DFT results

Within HSE12, the (11-20) surface of HgSnBi2 in R-3m (8.8 Å film) is found to have a work function of 4.3 eV.
The (100) surface of Ta4Ru in I4/m (3.6 Å film) was studied in DFT (r2SCAN), where its work function equals 4.1 eV.
Within GAM, the (110) surface of Mg3HfNi4 in P4/mmm (6.5 Å film) is found to have a work function of 4.0 eV.
The (110) surface of CeN in Fm-3m (7.1 Å film) was studied in DFT (PBEsol), where its work function equals 2.2 eV.
The (010) surface of CaMg2Rh in #62 (7.8 Å thick film) was studied in hybrid DFT (HSE06), where its work function equals 3.2 eV.
Within DFT (r2SCAN), the (110) surface of BaCaZn in #123 (5.5 Å thick film) is found to have a work function of 2.6 eV.
The (11-20) surface of Mn3Fe2Co2 in #166 (6.1 Å thick film) was studied in DFT (PBEsol) (remark: doubtful), where its work function equals 4.3 eV.
Within DFT (PBEsol), the (110) surface of MnFe2PtNi2 in P4mm (5.6 Å film) (remark: not the ground state) is found to have a work function of 4.8 eV.
The (110) surface of Ti8Nb in I4/mmm (18.4 Å film) was studied in hybrid DFT (HSE06), where its work function equals 4.0 eV.
Within DFT (PBEsol), the (100) surface of HfZrNb2Si2 in #107 (7.6 Å thick film) is found to have a work function of 4.0 eV.
The (110) surface of Zn3Al in #123 (7.8 Å thick film) was studied in hybrid DFT (HSE06) (remark: doubtful), where its work function equals 4.5 eV.
Within DFT (PBEsol), a (001)-oriented film of MgYPd (around 13 Å in thickness, indices relative to the ordered structure's axes, outermost Y exchanged for Yb) is found to have a work function of 3.0 eV.